DFT results

crystal & symmetry & system & theory & remark & highest optical phonon frequency at Γ [cm^-1] & measured \\
\hline
vacancy-ordered double perovskite Rb$_{2}$HfCl$_{6}$ & Fm$\bar{3}$m, no. 225 & - & DFT (PBEsol) & without LO-TO splitting & 331 & - \\
tetragonal Al1 Cu2 Mo1 & P4mm, no. 99 & - & MACE-MPA-0 (machine-learned potential) & without LO-TO splitting & 274 & - \\
cubic Fe1 Te1 & Fm$\bar{3}$m, no. 225 & - & PET-OMat-S (machine-learned potential) & not the ground state; without LO-TO splitting & 131 & - \\
Heusler FeCo$_{2}$Ge & Fm$\bar{3}$m, no. 225 & uniaxial [111] strain of -0.8% & HSE06 hybrid DFT & without LO-TO splitting & 258 & - \\
orthorhombic Mo1 Ni3 & Pmmm, no. 47 & constrained to the MoPt$_{3}$ lattice & EAM (force field) & without LO-TO splitting & 155 & - \\
trigonal Hg5 Mg1 Se4 Te2 & P3m1, no. 156 & (0001) biaxial strain, ε = -1% & DFT (PBEsol) & without LO-TO splitting & 257 & - \\
tetragonal Hf2 Pb1 & I4/mcm, no. 140 & - & HSE06 hybrid DFT & without LO-TO splitting & 207 & - \\
tetragonal Bi1 In1 O2 Sc1 & I4mm, no. 107 & - & HSE06 hybrid DFT & without LO-TO splitting & 565 & - \\
CdI2-type SnSe$_{2}$ & - & uniaxial [0001] strain of -1% & rev-vdW-DF2 & without LO-TO splitting & 234 & - \\
orthorhombic Mg4 Se1 Te3 & Amm2, no. 38 & - & DFT (PBEsol) & without LO-TO splitting & 286 & - \\
orthorhombic Pt1 Rb2 Se2 & Immm, no. 71 & (100) biaxial strain, ε = +1.2% & r2SCAN meta-GGA & without LO-TO splitting & 210 & - \\
tetragonal Ag1 In5 Y1 & P4/mmm, no. 123 & - & HSE06 hybrid DFT & without LO-TO splitting & 160 & - \\
rhombohedral Be4 Mg1 S2 Se3 & R3m, no. 160 & - & r2SCAN meta-GGA & without LO-TO splitting & 614 & - \\
trigonal C4 Hf1 Si1 V2 & P3m1, no. 156 & constrained to the HfCr$_{2}$SiC$_{4}$ lattice & HSE06 hybrid DFT & without LO-TO splitting & 782 & - \\
cubic Mo5 Ta3 & Im$\bar{3}$m, no. 229 & - & PET-OMat-S (machine-learned potential) & without LO-TO splitting & 238 & - \\
C & Fd-3m & - & DFT (PBEsol) & without LO-TO splitting & 1306 & highest zone-centre phonon = 1332 cm⁻¹ (diamond, single crystal, Raman) \\